amorphous SiOCN network in which 11% of the atoms are hydrogen (simulation cell Si₄₀O₄₀N₁₈C₁₀H₁₄), reaction Si-N + CH3OH → Si-OCH3 + H-N of one molecule with one Si-N bond, at one 1.72 Å bond picked as typical, with the attacked Si bonded to 2 O and 2 N, and the leaving N to 3 Si at angles of 122° and 127° to the bond
functional: PBE0-D3(BJ) on r2SCAN+rVV10 geometries
remark: barely checked against measurements; the glass is a bond-switching model; other bonds change too; probably about 0.2 eV too low, to judge by coupled cluster on molecules; the attacked bond doesn't fully break
transition-state energy (relative to the free gas and the empty glass): 2.42 eV
activation barrier (from the molecule's lowest state beside the bond): 2.60 eV

a-ZrSiO₄, reaction Si-O + NH3 → Si-NH2 + H-O of one molecule with one Si-O bond, at one 1.67 Å bond picked for a low transition state, with the attacked Si bonded to 4 O, and the leaving O to 1 Si and 2 Zr at angles of 98° and 105° to the bond
functional: r2SCAN on r2SCAN+rVV10 geometries
remark: barely checked against measurements; a learned potential made the glass; other bonds change too; probably about 0.2 eV too low, to judge by coupled cluster on molecules; the search is unsure in glasses with a metal; a higher saddle may lie on the way
transition-state energy (relative to the free gas and the empty glass): 0.35 eV

a-CaMgSi₂O₆, reaction Si-O + HF → Si-F + H-O of one molecule with one Si-O bond, at one 1.6 Å bond picked for a low transition state, with the attacked Si bonded to 4 O, and the leaving O to 1 Si and 2 Ca at angles of 94° and 134° to the bond
functional: r2SCAN on r2SCAN+rVV10 geometries
remark: barely checked against measurements; a learned potential made the glass; other bonds change too; probably about 0.2 eV too low, to judge by coupled cluster on molecules; the search is unsure in glasses with a metal; the attacked bond doesn't fully break
transition-state energy (relative to the free gas and the empty glass): -0.23 eV

hydroxylated In₂O₃ (bixbyite) (111), 3.4 bridging OH/nm^2, reaction O-InMe2* + OH → O-InMe(OH)* + Me (ligand's substitution by a radical; following O-H* + InMe3 → O-InMe2* + CH4; the grafted In is bonded to one O and one OH of the surface), 1.78 nm² cell
functional: r2SCAN+rVV10
remark: not checked against measurements; a barrierless path may exist; a lower path may exist
transition-state energy (relative to the separated reactants): -1.22 eV
reverse barrier (from the adsorbed products): 0.32 eV

Si(111) capped by a monolayer of F, one on each topmost Si, etch step (*Si)3Si• + PF5(g) → (*Si)3SiF + PF4(g) (the dangling bond taking F from PF5), 1.15 nm² cell
functional: HSE06-D3(BJ)//r2SCAN+rVV10 with a ωB97M-V cluster correction
remark: r2SCAN+rVV10 missed its lab check on barriers; a structure isn't fully relaxed; semilocal DFT tends to lower or remove radicals' barriers
transition-state energy (relative to the separated reactants): 0.85 eV

amorphous SiBCN network in which 8% of the atoms are hydrogen (simulation cell Si₂₈B₂₄N₅₄C₈H₁₀), reaction Si-N + CH3OH → Si-OCH3 + H-N of one molecule with one Si-N bond, at one 1.75 Å bond picked as typical, with the attacked Si bonded to 4 N, and the leaving N to 3 Si at angles of 99° and 125° to the bond
functional: r2SCAN on r2SCAN+rVV10 geometries
remark: barely checked against measurements; the glass is a bond-switching model; other bonds change too; this glass's gap and easiest reactions may be those of defects; probably about 0.2 eV too low, to judge by coupled cluster on molecules; the attacked bond doesn't fully break
transition-state energy (relative to the free gas and the empty glass): 3.46 eV
activation barrier (from the molecule's lowest state beside the bond): 4.00 eV

hydrogenated amorphous silicon, with 10% H (modelled as H12Si108), reaction Si-Si + CH3OH → Si-OCH3 + H-Si of one molecule with one Si-Si bond, at one 2.47 Å bond picked for a low transition state, with the attacked Si bonded to 4 Si, and the leaving Si to 4 Si at angles of 102°, 104° and 135° to the bond
functional: r2SCAN+rVV10
remark: barely checked against measurements; a learned potential made the glass; other bonds change too; some cells of the glass have a lower form; probably about 0.2 eV too low, to judge by coupled cluster on molecules; the highest of 3 saddles
transition-state energy (relative to the free gas and the empty glass): 0.52 eV

amorphous AlOF, ligand transfer F* + HCOOH → HCOO* + HF, which hands HCOO to a top Al atom (originally bonded to 4 F and 2 O), 1.39 nm² cell
functional: r2SCAN+rVV10
remark: this method missed its lab check on barriers; a higher saddle may lie on the way; one site of one small amorphous model; the barrier may be largely the molecule's release from another site; the starting site has a lower form
transition-state energy (relative to the separated reactants): 0.27 eV
reverse barrier (from an intermediate): 0.68 eV